First-principles data

Task: estimate the PW6B95-D3(BJ)//ωB97X-D3(BJ) result for the gas-phase formation of Mo(OH)2Cl3 and HCl from Mo(OH)Cl4 and H2O by protonolysis (remark: the same calculation in ωB97M-V missed its lab check on activation energies).
Answer: activation enthalpy at 298 K (from separated reactants, doublet path) 9.7 kJ/mol

Task: estimate the ωB97M-V//ωB97X-D3(BJ) result for the gas-phase formation of Ta(OH)3F2 and HF from Ta(OH)2F3 and H2O by protonolysis (remark: this method missed its lab check on activation energies; the saddle lies below the separated products).
Answer: activation enthalpy at 298 K (from separated reactants, singlet path) 13.5 kJ/mol

Q: What does PW6B95-D3(BJ)//ωB97X-D3(BJ) give for Br + Ga(CH3)3 → HBr + Ga(CH2)(CH3)2 (abstraction, gas phase) (remark: the same calculation in ωB97M-V missed its lab check on activation energies; the saddle lies below the separated products)?
A: The activation enthalpy at 298 K (from separated reactants, doublet path) is 36.9 kJ/mol.

Q: What does r2SCAN-D4//ωB97X-D3(BJ) give for the gas-phase ligand exchange Ti(CH3)Cl3 + Al(N(CH3)2)3 → Ti(N(CH3)2)Cl3 + Al(N(CH3)2)2(CH3) (remark: not checked against measurements)?
A: The activation enthalpy at 298 K (from separated reactants, singlet path) is -10.9 kJ/mol.

Task: estimate the ωB97M-V//ωB97X-D3(BJ) result for the gas-phase formation of Mo(PH2)Cl4 and HCl from MoCl5 and PH3 by protonolysis (remark: this method missed its lab check on activation energies).
Answer: activation enthalpy at 298 K (from separated reactants, doublet path) 55.5 kJ/mol

Q: What does ωB97M-V//ωB97X-D3(BJ) give for the gas-phase silylation reaction Zr(N(CH3)2)4 + SiH4 → Zr(N(CH3)2)3(SiH3) + HN(CH3)2 (remark: not checked against measurements)?
A: The activation enthalpy at 298 K (from separated reactants, singlet path) is 108.4 kJ/mol.

Q: What does PW6B95-D3(BJ)//ωB97X-D3(BJ) give for the gas-phase formation of Hf(CH3O)2Cl2 and HCl from Hf(CH3O)Cl3 and CH3OH by protonolysis (remark: the same calculation in ωB97M-V missed its lab check on activation energies; the saddle lies below the separated products)?
A: The activation enthalpy at 298 K (from separated reactants, singlet path) is 8.2 kJ/mol.

Q: What does PW6B95-D3(BJ)//ωB97X-D3(BJ) give for the gas-phase ligand exchange MoOCl3 + (CH3)3CNH2 → MoO((CH3)3CNH)Cl2 + HCl (remark: the same calculation in ωB97M-V missed its lab check on activation energies)?
A: The activation enthalpy at 298 K (from separated reactants, doublet path) is 18.9 kJ/mol.

Task: estimate the ωB97M-V//ωB97X-D3(BJ) result for RhCl(PF3) + HF → RhHClF(PF3) (gas phase, oxidative addition) (remark: this method missed its lab check on activation energies).
Answer: activation enthalpy at 298 K (from separated reactants, triplet path) 138.9 kJ/mol

Q: What does r2SCAN-D4//ωB97X-D3(BJ) give for the gas-phase formation of Al(CH3)2(PH2) and H2 from AlH(CH3)2 and PH3 by protonolysis (remark: the same calculation in ωB97M-V missed its lab check on activation energies)?
A: The activation enthalpy at 298 K (from separated reactants, singlet path) is 31.5 kJ/mol.

Q: What does PBE0-D3(BJ)//ωB97X-D3(BJ) give for the gas-phase protolysis Si(CH3)4 + HBr → SiBr(CH3)3 + CH4 (remark: the same calculation in ωB97M-V missed its lab check on activation energies)?
A: The activation enthalpy at 298 K (from separated reactants, singlet path) is 124.7 kJ/mol.

Task: estimate the PW6B95-D3(BJ)//ωB97X-D3(BJ) result for the gas-phase reaction CoCp(CO)2 + SiH(OSiH3)3 → CoH(CO)2 + Si(OSiH3)3(cyclo[CHCHCHCHCH]) (second reactant: a molecular model of a hydride; surface modeled: silica) (remark: not checked against measurements; the saddle lies below the separated products).
Answer: activation enthalpy at 298 K (from separated reactants, triplet path) 132.1 kJ/mol

Task: estimate the r2SCAN-D4//ωB97X-D3(BJ) result for the gas-phase oxygen transfer NbHCp2 + N2O → NbH(O)Cp2 + N2 (remark: the same calculation in ωB97M-V missed its lab check on activation energies; a far lower saddle may exist).
Answer: activation enthalpy at 298 K (from separated reactants, triplet path) -39.4 kJ/mol

Q: What does PW6B95-D3(BJ)//ωB97X-D3(BJ) give for the gas-phase addition Mo((CH3)3CN)2Cl2 + CH3OH → Mo((CH3)3CNH)((CH3)3CN)(CH3O)Cl2 (remark: not checked against measurements)?
A: The activation enthalpy at 298 K (from separated reactants, singlet path) is 40.6 kJ/mol.

Q: What does CCSD(T)//ωB97X-D3(BJ) give for VOCl3 + SiHCl3 → VO(SiCl3)Cl2 + HCl (silylation, gas phase) (remark: not checked against measurements; its basis overbinds saddles with such heavy atoms, so the barrier is probably too low)?
A: The activation enthalpy at 298 K (from separated reactants, singlet path) is 169.7 kJ/mol.

Q: What does PBE0-D3(BJ)//ωB97X-D3(BJ) give for the gas-phase ligand metathesis Ti(N(CH3)2)4 + SiH(CH3)3 → TiH(N(CH3)2)3 + Si(CH3)3(N(CH3)2) (remark: not checked against measurements; a lower saddle may exist)?
A: The activation enthalpy at 298 K (from separated reactants, singlet path) is 63.0 kJ/mol.